Simulation summary

At the HSE06 level, C5H16CrN2O4 in P-1, No. 2 shows a calculated energy gap of 4.68 eV.
According to GW (G₀W₀@r2SCAN), Ca6GaN5 in P63/mcm has a calculated energy gap of 1.77 eV.